When monoclinic Ag2NiSn in Pm (under biaxial strain of +2.25% in the (001) plane, other dimensions fixed) is calculated with GGA-PBEsol, the DOS near E_F (about ±0.2 eV) is 0.453 states/eV per atom, the strain energy E_s is 12.16 meV atom⁻¹ and the ⟨σ_∥⟩ (tension positive) is 4.981 GPa.
When cubic K2BiSbO6 in Fm-3m (at 9 GPa) is calculated with PW91 (remark: doubtful), the DOS near E_F (about ±0.2 eV) is 0.251 states/eV per atom.
We ran GGA-PBEsol on LiNbO3-type manganese metastannate (at 2.5 GPa) (remark: doubtful) and found that its DOS near E_F (about ±0.2 eV) is 0.098 states/eV per atom and its near-E_F spin polarization is 79.04 %.
We ran r2SCAN meta-GGA on orthorhombic AuAgSn8 in C222 and found that its DOS near E_F (about ±0.2 eV) is 0.423 states/eV per atom.